Q: What does DFT-r2SCAN give for a (111) slab of LaIn3 [Pm-3m, No. 221]?
A: The vacuum work function is 3.63 eV.

Task: estimate the r2SCAN+rVV10 result for a (10-11) slab of SbTe2 [P-3m1, No. 164] (remark: perhaps lowered by a distortion).
Answer: surface energy per unit area 0.25 J/m2